At the r2SCAN level, Mn<sub>2</sub>TaGe (No. 139) shows a mean Bader basin volume (Mn) of 12.9 Å³, a mean Bader basin volume (Ta) of 16.2 Å³ and a mean Bader basin volume (Ge) of 17.8 Å³. At the r2SCAN level, BaPd<sub>2</sub>Au (No. 166) shows a mean Bader basin volume (Ba) of 28.0 Å³, a mean Bader basin volume (Pd) of 22.1 Å³ and a mean Bader basin volume (Au) of 26.6 Å³. At the r2SCAN level, ErVO<sub>4</sub> (No. 88) shows a mean Bader basin volume (Er) of 12.1 Å³, a mean Bader basin volume (V) of 6.8 Å³ and a mean Bader basin volume (O) of 12.5 Å³. According to r2SCAN, Ba<sub>8</sub>NiAu<sub>3</sub> (No. 21) has a mean Bader basin volume (Ba) of 48.5 Å³, a mean Bader basin volume (Ni) of 39.6 Å³ and a mean Bader basin volume (Au) of 51.0 Å³. According to r2SCAN, Y<sub>3</sub>Rh<sub>4</sub>Sn (No. 166) has a mean Bader basin volume (Y) of 14.0 Å³, a mean Bader basin volume (Rh) of 22.7 Å³ and a mean Bader basin volume (Sn) of 19.5 Å³. At the r²SCAN+rVV10 level, Ag<sub>3</sub>AlTe<sub>4</sub> (No. 121) shows a mean Bader basin volume (Ag) of 24.4 Å³, a mean Bader basin volume (Al) of 8.6 Å³ and a mean Bader basin volume (Te) of 40.2 Å³. According to r2SCAN, BaZnF<sub>4</sub> (No. 88) has a mean Bader basin volume (Ba) of 23.7 Å³, a mean Bader basin volume (Zn) of 10.8 Å³ and a mean Bader basin volume (F) of 16.3 Å³. At the r2SCAN level, Y<sub>3</sub>N<sub>2</sub>S (No. 194) shows a mean Bader basin volume (Y) of 13.9 Å³, a mean Bader basin volume (N) of 16.9 Å³ and a mean Bader basin volume (S) of 25.1 Å³. According to r2SCAN, RbF<sub>2</sub> (No. 139) has a mean Bader basin volume (Rb) of 24.6 Å³ and a mean Bader basin volume (F) of 16.6 Å³. According to r2SCAN, Ca<sub>2</sub>Pd<sub>4</sub>AuGa<sub>3</sub> (No. 115) has a mean Bader basin volume (Ca) of 13.8 Å³, a mean Bader basin volume (Pd) of 22.2 Å³, a mean Bader basin volume (Au) of 23.1 Å³ and a mean Bader basin volume (Ga) of 16.6 Å³. According to r²SCAN+rVV10, In<sub>6</sub>SnTe<sub>10</sub> (No. 5) has a mean Bader basin volume (In) of 23.1 Å³, a mean Bader basin volume (Sn) of 28.3 Å³ and a mean Bader basin volume (Te) of 43.9 Å³. At the r²SCAN+rVV10 level, C<sub>24</sub>H<sub>28</sub>B<sub>2</sub>CaN<sub>16</sub>O<sub>2</sub> (No. 2) shows a mean Bader basin volume (Ca) of 12.5 Å³, a mean Bader basin volume (B) of 1.4 Å³, a mean Bader basin volume (C) of 10.3 Å³, a mean Bader basin volume (O) of 20.4 Å³, a mean Bader basin volume (N) of 14.2 Å³ and a mean Bader basin volume (H) of 5.8 Å³. At the r2SCAN level, La6AgIn3 (P21/m) shows a mean Bader basin volume (La) of 28.1 Å³, a mean Bader basin volume (Ag) of 33.8 Å³ and a mean Bader basin volume (In) of 36.6 Å³. According to r²SCAN+rVV10, CsBaPTe<sub>4</sub> (No. 11) has a mean Bader basin volume (Cs) of 40.5 Å³, a mean Bader basin volume (Ba) of 29.1 Å³, a mean Bader basin volume (P) of 19.6 Å³ and a mean Bader basin volume (Te) of 47.4 Å³. At the r2SCAN level, Sr2AgIn3Sn4 (P-4m2) shows a mean Bader basin volume (Sr) of 23.2 Å³, a mean Bader basin volume (Ag) of 26.8 Å³, a mean Bader basin volume (In) of 28.6 Å³ and a mean Bader basin volume (Sn) of 33.9 Å³. According to r²SCAN+rVV10, wurtz-stannite AgCd2GaSe4 (Pmn21) has a mean Bader basin volume (Ag) of 23.8 Å³, a mean Bader basin volume (Cd) of 21.8 Å³, a mean Bader basin volume (Ga) of 14.6 Å³ and a mean Bader basin volume (Se) of 32.4 Å³. According to r2SCAN, Ni<sub>3</sub>Co<sub>3</sub>S<sub>8</sub> (No. 166) has a mean Bader basin volume (Ni) of 11.3 Å³, a mean Bader basin volume (Co) of 8.9 Å³ and a mean Bader basin volume (S) of 17.7 Å³. At the r2SCAN level, YNiZn (No. 62) shows a mean Bader basin volume (Y) of 15.6 Å³, a mean Bader basin volume (Ni) of 19.5 Å³ and a mean Bader basin volume (Zn) of 17.6 Å³. At the r²SCAN+rVV10 level, C<sub>11</sub>H<sub>11</sub>NO<sub>4</sub> (No. 4) shows a mean Bader basin volume (C) of 8.9 Å³, a mean Bader basin volume (H) of 5.4 Å³, a mean Bader basin volume (O) of 16.2 Å³ and a mean Bader basin volume (N) of 13.7 Å³. According to r2SCAN, CrRh4 (I4/m) has a mean Bader basin volume (Cr) of 9.7 Å³ and a mean Bader basin volume (Rh) of 14.6 Å³. According to r²SCAN+rVV10, Rb2AgAcBr6 (P21/c) has a mean Bader basin volume (Rb) of 29.0 Å³, a mean Bader basin volume (Ag) of 20.3 Å³, a mean Bader basin volume (Ac) of 25.2 Å³ and a mean Bader basin volume (Br) of 41.7 Å³. According to r²SCAN+rVV10, CsYInSe<sub>3</sub> (No. 11) has a mean Bader basin volume (Cs) of 38.1 Å³, a mean Bader basin volume (Y) of 15.1 Å³, a mean Bader basin volume (In) of 23.7 Å³ and a mean Bader basin volume (Se) of 38.7 Å³. According to r2SCAN, CrMn2CuN (P-4m2) has a mean Bader basin volume (Cr) of 11.5 Å³, a mean Bader basin volume (Mn) of 11.6 Å³, a mean Bader basin volume (Cu) of 16.5 Å³ and a mean Bader basin volume (N) of 9.5 Å³. According to r2SCAN, L10 CoPt has a mean Bader basin volume (Co) of 10.0 Å³ and a mean Bader basin volume (Pt) of 16.7 Å³. According to r2SCAN, Fr<sub>2</sub>Pb(NO<sub>3</sub>)<sub>2</sub>Cl<sub>2</sub> (No. 141) has a mean Bader basin volume (Fr) of 41.4 Å³, a mean Bader basin volume (Pb) of 22.3 Å³, a mean Bader basin volume (N) of 5.5 Å³, a mean Bader basin volume (Cl) of 32.7 Å³ and a mean Bader basin volume (O) of 15.8 Å³. At the r²SCAN+rVV10 level, Cs<sub>3</sub>Ca<sub>2</sub>InCl<sub>9</sub> (No. 164) shows a mean Bader basin volume (Cs) of 39.6 Å³, a mean Bader basin volume (Ca) of 12.6 Å³, a mean Bader basin volume (In) of 18.2 Å³ and a mean Bader basin volume (Cl) of 33.9 Å³. At the r²SCAN+U level, Mg3VO4 (P2/c) shows a mean Bader basin volume (Mg) of 4.5 Å³, a mean Bader basin volume (V) of 9.5 Å³ and a mean Bader basin volume (O) of 13.3 Å³. According to r2SCAN, La<sub>3</sub>Co<sub>4</sub>Sn<sub>4</sub> (No. 217) has a mean Bader basin volume (La) of 24.2 Å³, a mean Bader basin volume (Co) of 15.1 Å³ and a mean Bader basin volume (Sn) of 28.0 Å³. According to r²SCAN+rVV10, Pb<sub>2</sub>AcPaSe<sub>6</sub> (No. 146) has a mean Bader basin volume (Pb) of 26.9 Å³, a mean Bader basin volume (Ac) of 26.5 Å³, a mean Bader basin volume (Pa) of 20.4 Å³ and a mean Bader basin volume (Se) of 37.4 Å³. According to r²SCAN+rVV10, CH4N5Cl (Cc) has a mean Bader basin volume (C) of 4.6 Å³, a mean Bader basin volume (H) of 2.8 Å³, a mean Bader basin volume (N) of 14.8 Å³ and a mean Bader basin volume (Cl) of 34.5 Å³. According to r2SCAN, orthorhombic HfCrGa2 (Pnma) has a mean Bader basin volume (Hf) of 15.5 Å³, a mean Bader basin volume (Cr) of 12.9 Å³ and a mean Bader basin volume (Ga) of 18.6 Å³. At the r²SCAN+rVV10 level, BiIn<sub>2</sub>GaSe<sub>6</sub> (No. 15) shows a mean Bader basin volume (Bi) of 25.3 Å³, a mean Bader basin volume (In) of 19.8 Å³, a mean Bader basin volume (Ga) of 15.2 Å³ and a mean Bader basin volume (Se) of 34.5 Å³.